Computed values

intermetallic Au4Ag3 [I4/mmm] by EAM (force field) (remark: without LO-TO splitting) → highest-frequency Γ mode without LO–TO splitting 152 cm^-1
W2O2ClF5 [C2/m] by r2SCAN+rVV10 (remark: doubtful: the cell and its end members may not have kept one structure) → WOF3–WOCl3 mixing energy (Cmcm endmembers as reference) 53.01 meV/atom
Mo2RuCu [Fm-3m] by BEEF-vdW → atomic volume 14.7 Å³ per atom
Cu2Au2SnPbO4 [C2] by PBEsol+D3(BJ)+U (remark: doubtful: the gap is so narrow that the bands may be crossed or inverted) → calculated minimum direct energy gap 0.390 eV